Calculated properties

compound & symmetry & theory & result \\
\hline
CrAsS3 & P-1, triclinic & HSE06 & computed Eg 1.3 eV \\
TbGaO3 & Pnma, orthorhombic & r2SCAN+U & D_calc 8.33 g/cm^3; formation energy ΔEcp relative to the most competing phases 24 meV atom⁻¹ \\